[r²SCAN] wurtzite ZnO (#186), Ruᵢ migration, 3+ charge state, unpaired electrons: 1 (remark: The search reached its limit of time before it had tried every likely hop, so a lower path is likelier than usual): migration barrier (in all three dimensions) = 1.25 eV
[HSE] monoclinic HfO₂ (#14), O-vacancy-assisted migration of O-site F, 3+ charge state (remark: The guest and the vacancy have formal charges of one sign, so they may repel, and be kept together only by the definition): migration barrier (within the (1 0 0) plane) = 1.46 eV, top of the highest hop in which the guest moves = 0.81 eV
[RPA+ on HSE06's orbitals] tetragonal SnO, Cᵢ migration, 2- charge state (remark: In r2SCAN a form with the displaced host atom further from the guest, or the host further rearranged, lies up to 0.8 eV below the lowest compact form; The program warned of gap_may_close; this method missed its lab check): migration barrier (within the (0 0 1) plane) = 1.42 eV
[r²SCAN] zinc-blende GaAs, Znᵢ migration, neutral charge state: migration barrier (in all three dimensions) = 1.27 eV
[r²SCAN] C, B migration by the vacancy mechanism, diamond-cubic, on C's site, paired with a vacancy of C, charge -1, unpaired electrons: 2 (remark: this method missed its lab check): migration barrier (in all three dimensions) = 4.28 eV
[HSE] ZrO2, Sb migration by the interstitial mechanism, monoclinic, charge -1 (remark: r2SCAN's value in the smaller cell, where this and the later corrections are taken, differs from the larger cell's by 0.21 eV; this method missed its lab check): migration barrier (within the (1 0 0) plane) = 1.69 eV
[r²SCAN] 4H-SiC (#186), Pᵢ migration, 3+ charge state: migration barrier (within the (0 0 1) plane) = 1.57 eV, upper bound on the migration barrier (in all three dimensions) = 2.17 eV
[r²SCAN] hexagonal La₂O₃ (#164), Geᵢ migration, 4+ charge state (remark: The lowest form's or the saddle's largest moves, in the smaller cell and then in HSE06, add up to over 0.8 Å, so HSE06's value is less sure): migration barrier (within the (0 0 1) plane) = 1.52 eV, upper bound on the migration barrier (in all three dimensions) = 2.56 eV
[RPA+ on r²SCAN's orbitals] orthorhombic Si₂N₂O, Hᵢ migration, 1+ charge state (remark: this method missed its lab check): migration barrier (along [0 0 1]) = 1.75 eV
[HSE06 on a learned potential's paths] Ba₅Si₈O₂₁ (#15), migration of the Ba vacancy, ion charge: 2, path: the easiest: migration barrier = 1.38 eV
[HSE] CaF2, Al migration by the interstitial mechanism, fluorite-type, charge +3 (remark: 2 of the search's elastic bands or relaxations gave no result, which could hide a lower path; r2SCAN's value in the smaller cell, where this and the later corrections are taken, differs from the larger cell's by 0.24 eV; this method missed its lab check): migration barrier (in all three dimensions) = 1.88 eV
[r²SCAN] Si3N4, Sn migration by the interstitial mechanism, β-phase, charge 0 (remark: this method missed its lab check): migration barrier (along [0 0 1]) = 0.10 eV
[RPA+ on r²SCAN's orbitals] bixbyite In₂O₃, Siᵢ migration, 4+ charge state (remark: this method missed its lab check): migration barrier (in all three dimensions) = 2.35 eV
[RPA+ on r²SCAN's orbitals] zinc-blende ZnSe, Zrᵢ migration, 1+ charge state, unpaired electrons: 3 (remark: The search reached its limit of time before it had tried every likely hop, so a lower path is likelier than usual; If the spin changes on the way, to 1 unpaired electrons, the barrier in r2SCAN could be as low as 0.78 eV; this method missed its lab check): migration barrier (in all three dimensions) = 1.66 eV
[r²SCAN] MgO (Fm-3m), Al migration by the interstitial mechanism, rock-salt, charge +3: migration barrier (in all three dimensions) = 1.20 eV
[RPA+ on r²SCAN's orbitals] zinc-blende ZnS, interstitial vanadium diffusion, 2+ charge state, unpaired electrons: 3 (remark: By the program's test, r2SCAN's top is a crossing of two electronic states, and not a smooth saddle; this method missed its lab check): migration barrier (in all three dimensions) = 1.66 eV
[RPA+ on HSE06's orbitals] wurtzite GaN, Ptᵢ migration, neutral charge state (remark: this method missed its lab check): migration barrier (within the (0 0 1) plane) = 1.15 eV
[r²SCAN on a learned potential's paths] Ca2MgWO6 (P21/c), Mg migration by the interstitial mechanism, charge: 2, path: the easiest: migration barrier = 1.02 eV
[RPA+ on r²SCAN's orbitals] zinc-blende BAs, Siᵢ migration, neutral charge state (remark: this method missed its lab check): migration barrier (in all three dimensions) = 1.94 eV
[HSE] wurtzite AlN (#186), Liᵢ migration, 1+ charge state: migration barrier (along [0 0 1]) = 1.42 eV
[HSE06 on a learned potential's paths] ordered Cd₀.₁₂₅Zn₀.₈₇₅Se (#216), Znᵢ migration, ion charge: 2, path: the easiest: migration barrier = 0.75 eV
[r²SCAN] zinc-blende BN (#216), Niᵢ migration, 2+ charge state, unpaired electrons: 2: migration barrier (in all three dimensions) = 1.27 eV
[r²SCAN on a learned potential's paths] HfBaSi₃O₉ (#188), Baᵢ migration, ion charge: 2, path: the easiest: migration barrier = 2.71 eV
[CCSD(T) embedded in RPA+] zinc-blende ZnTe, Zn-vacancy-assisted migration of Zn-site Al, 1- charge state (remark: this method missed its lab check): migration barrier (in all three dimensions) = 1.43 eV